With vdW-DF2, we obtain for a (110) slab of BaVSn2F8 [P-1] (10.4 Å film) a work function of 3.61 eV.

With DFT-PBEsol, we obtain for a (10-10) slab of delafossite YCuO2 [R-3m] (5.1 Å film) a work function of 4.04 eV.

With SOGGA, we obtain for the (10-10) surface of SrPd2Ga [P63/mmc] (3.8 Å film) a work function of 2.93 eV.

Calculations on the (11-20) surface of Ni3Ga2Al [P-3m1] (8.1 Å film) with DFT-PBEsol yield a work function of 4.83 eV.

Calculations on the (010) surface of Ba3Ga2Ge2 [Immm] (5.0 Å film) with WC yield a work function of 0.30 eV.

With DFT-r2SCAN, we obtain for a (11-20) slab of MgScCu2Ga2 [P-3m1] (8.5 Å film) a work function of 4.19 eV.

Calculations on a (110) slab of Pd5Ge [C2/m] (13.3 Å film) with SOGGA yield a work function of 5.04 eV.

With DFT-HSE06, we obtain for a (010) slab of La5CoAu2 [Pbam] (18.6 Å film) a work function of 2.62 eV.

Calculations on the (001) surface of NiAuSn4 [P21/c] (13.2 Å film) with MS0 yield a work function of 4.42 eV.

With DFT-PBEsol, we obtain for a (100) slab of HfTi2O [Cmmm] (11.4 Å film) a work function of 4.00 eV.

With optPBE-vdW, we obtain for a (110) slab of PtAg3Zn4 [P4/mmm] (10.2 Å film) a work function of 4.75 eV.

With HSE12s, we obtain for a (010) slab of Ba2RuO2Se2 [C2/m] (6.0 Å film) a work function of 3.18 eV.

With MS-B86bl, we obtain for a (100) slab of CuZrP2 [P4/nmm] (8.9 Å film) a work function of 4.39 eV.

With r2SCAN+SOC, we obtain for a (100) slab of Zr2WGe2 [P4/mbm] (13.6 Å film) a work function of 3.96 eV.

With DFT-HSE06, we obtain for a (010) slab of Sc4ZrN5 [Immm] (6.7 Å film) (remark: doubtful) a work function of 2.03 eV.

With r2SCAN+SOC, we obtain for the (11-20) surface of Hf2ZrVN4 [R3m] (7.9 Å film) a work function of 3.43 eV.

With DFT-PBEsol, we obtain for a (001) slab of Sc2TiMnSi2 [P-4m2] (21.1 Å film) a work function of 2.94 eV.

Calculations on a (111) slab of Pt3In8Ga [Pm-3m] (7.4 Å film) with DFT-HSE06 yield a work function of 4.14 eV.

With optB88-vdW, we obtain for a (100) film of Ta2NbAl2 (about 14 Å thick (on the ordered crystal's own axes), with Ga for the outermost Al) a work function of 4.25 eV.

Calculations on a (110) slab of Rh4Cu [I4/m] (12.6 Å film) with DFT-HSE06 yield a work function of 4.70 eV.

With WC, we obtain for the (100) surface of HfRuPtSi2 [I-4m2] (7.9 Å film) a work function of 4.53 eV.

Calculations on the (111) surface of NpH2 [Fm-3m] (8.9 Å film) with DFT-PBEsol (remark: not the ground state) yield a work function of 3.31 eV.

With AM05, we obtain for a (001) slab of BaPtGa [P2_13] (6.8 Å film) (remark: doubtful) a work function of 2.26 eV.

Calculations on a (100) slab of VRh2Pt [Ama2] (6.5 Å film) with r2SCAN+SOC yield a work function of 5.22 eV.